Computed values

HfO6SiSn (P2), +2% biaxial strain in the (001) plane by HSE06@PBE => computed minimum direct band gap 4.968 eV
ordered Sn0.5Si0.5O2 (C2), -2% biaxial strain in the (001) plane by MACE-MPA-0 (machine-learned potential) => volume 18.1 Å³ per atom